First-principles data

Compound, Space group, Method, Result, experiment
UPdAu4, F-43m, mBEEF, average DOS within approximately ±0.2 eV of the Fermi level 2.890 states/eV per atom, -
ZnGeP2, Aem2, evGW0@r²SCAN, theoretical Eg^dir 1.100 eV, "ZnGeP2 (I-42d): smallest direct gap 2.34 eV (300 K, reflectance spectra)"
Sc6TeO4, C2/m, HSE06, average DOS within approximately ±0.4 eV of the Fermi level 0.290 states/eV per atom, -
Ru2Si3, P-3m1, PBEsol, average DOS within approximately ±0.2 eV of the Fermi level 0.515 states/eV per atom, -